DFT results

1. C6H6N10O10 [P2_1/c]: r2SCAN+rVV10 nearest-neighbour H–O distance 0.97 Å, nearest-neighbour H–N distance 1.06 Å, nearest-neighbour O–N distance 1.22 Å, d_NN(N–N) 1.27 Å, nearest-neighbour C–N distance 1.33 Å, d_NN(C–C) 1.40 Å
2. Al5CuV6 [Immm]: r²SCAN nearest-neighbour Cu–Al distance 2.54 Å, nearest-neighbour V–Al distance 2.65 Å, d_NN(V–V) 2.65 Å
3. Cu2PdF8 [P21/c]: r2SCAN+U nearest-neighbour Cu–F distance 1.88 Å, nearest-neighbour Pd–F distance 1.91 Å
4. Y12Co6In [Im-3]: r²SCAN d_NN(Co–Co) 2.17 Å, nearest-neighbour Y–Co distance 2.73 Å, nearest-neighbour Y–In distance 3.48 Å
5. As2CaCoMn [Cm]: r²SCAN nearest-neighbour Co–As distance 2.42 Å, nearest-neighbour Mn–As distance 2.45 Å, nearest-neighbour Ca–As distance 3.00 Å
6. Ni25Si9 [P-3]: r²SCAN nearest-neighbour Ni–Si distance 2.24 Å, d_NN(Ni–Ni) 2.41 Å
7. Ge2MnVZr2 [P-4m2]: r²SCAN nearest-neighbour Mn–Ge distance 2.61 Å, nearest-neighbour V–Ge distance 2.61 Å, nearest-neighbour Zr–Ge distance 2.78 Å
8. GaO6SbSr2 [P2_1/c]: r²SCAN nearest-neighbour Ga–O distance 1.98 Å, nearest-neighbour Sb–O distance 1.98 Å, nearest-neighbour Sr–O distance 2.55 Å
9. double perovskite Ba2HoO6Sb: r²SCAN nearest-neighbour Sb–O distance 1.99 Å, nearest-neighbour Ho–O distance 2.21 Å, nearest-neighbour Ba–O distance 2.98 Å
10. AgK3P2Rb2 [P6_3/mmc]: r2SCAN+rVV10 nearest-neighbour Ag–P distance 2.41 Å, nearest-neighbour K–P distance 3.18 Å, nearest-neighbour K–Ag distance 3.34 Å, nearest-neighbour Rb–P distance 3.36 Å
11. Ag3CuSr4 [Pmm2]: r²SCAN nearest-neighbour Cu–Ag distance 2.72 Å, d_NN(Ag–Ag) 2.86 Å, nearest-neighbour Sr–Cu distance 3.22 Å, nearest-neighbour Sr–Ag distance 3.23 Å
12. Nd4Cu(TeO3)5Cl3 [C2]: r²SCAN nearest-neighbour Te–O distance 1.88 Å, nearest-neighbour Cu–Cl distance 2.27 Å, nearest-neighbour Nd–O distance 2.36 Å
13. La4SSe2Si [P2/m]: r2SCAN+rVV10 nearest-neighbour La–Si distance 2.97 Å, nearest-neighbour La–S distance 3.00 Å, nearest-neighbour La–Se distance 3.08 Å
14. NbO9Sr3V2 [P2]: r2SCAN+U nearest-neighbour V–O distance 1.79 Å, nearest-neighbour Nb–O distance 1.96 Å, nearest-neighbour Sr–O distance 2.69 Å
15. BaPtGe [Pnma]: r²SCAN nearest-neighbour Pt–Ge distance 2.43 Å, nearest-neighbour Ba–Pt distance 3.31 Å
16. O14P5Tb [P2_1/c]: r²SCAN nearest-neighbour P–O distance 1.46 Å, nearest-neighbour Tb–O distance 2.32 Å
17. CsI3In2 [C2/c]: r2SCAN+rVV10 nearest-neighbour In–I distance 3.42 Å, nearest-neighbour Cs–I distance 3.62 Å
18. Ir3Ru5 [Cmmm]: r²SCAN nearest-neighbour Ru–Ir distance 2.68 Å, d_NN(Ru–Ru) 2.68 Å
19. LiRb2S4Sb [Fddd]: r2SCAN+rVV10 nearest-neighbour Sb–S distance 2.33 Å, nearest-neighbour Li–S distance 2.43 Å, nearest-neighbour Rb–S distance 3.51 Å
20. Cu4Sn4Y3 [Immm]: r²SCAN d_NN(Cu–Cu) 2.58 Å, nearest-neighbour Cu–Sn distance 2.61 Å, nearest-neighbour Y–Sn distance 3.04 Å
21. Br2HgPb [R-3m]: r2SCAN+rVV10 nearest-neighbour Pb–Br distance 3.03 Å, nearest-neighbour Hg–Br distance 3.76 Å
22. Cu3MgSn4Sr2 [P-4m2]: r²SCAN nearest-neighbour Cu–Sn distance 2.59 Å, nearest-neighbour Mg–Sn distance 2.79 Å, nearest-neighbour Sr–Sn distance 3.44 Å
23. BO8RbSi3 [C2]: r²SCAN nearest-neighbour B–O distance 1.46 Å, nearest-neighbour Si–O distance 1.59 Å, nearest-neighbour Rb–O distance 2.86 Å
24. Ni4Ti3Zr2 [P2_1/c]: r²SCAN d_NN(Ni–Ni) 2.35 Å, nearest-neighbour Ti–Ni distance 2.42 Å, nearest-neighbour Zr–Ni distance 2.66 Å